Compound & Symmetry & Functional & Result \\
\hline
La-Gd-Pb compound LaGd$_2$Pb$_9$ & P-3m1 & HISS & density of states within about 0.4 eV of the Fermi level 0.519 states/eV per atom; spin polarisation near the Fermi level 3.57 %; largest spin moment on one atom 7.210 μB; energy of mixing from GdPb3 and LaPb3 in the Pm-3m structure -0.915 meV/atom \\
Ta-Au compound Ta$_4$Au & I4/m & HSE06 & density of states within about 0.4 eV of the Fermi level 0.663 states/eV per atom \\
L12 TiZn$_3$ & - & LDA & density of states within about 0.4 eV of the Fermi level 0.699 states/eV per atom \\
yttrium zirconium oxide (YZr$_4$O$_9$) & P1 & MS-PBEl & density of states within about 0.4 eV of the Fermi level 0.291 states/eV per atom \\